{"formula": "Ge4S3Se", "sg": "Cm", "xc": "rev-vdW-DF2", "ΔH_mix relative to GeS (P3m1) and GeSe (P3m1) [meV/atom]": 3.763}